We ran r²SCAN on the W-S pair (W on Cu's site and S on Cu's site) in Cu (space group Fm-3m) (108-site supercell, 5.02 Å apart, on lattice sites 5.05 Å apart, sharing 1 host neighbour) and found that its relaxation volume difference ΔΩ_rel (pair minus sum of isolated defects) is -0.1 Å3, its maximum displacement d_max of the host atoms is 0.05 angstrom, its q_Bader(W) is 0.56 e, its nearest W–Cu separation is 2.55 angstrom, its displacement of W from the ideal lattice site is 0.00 angstrom and its q_Bader(S) is -0.76 e.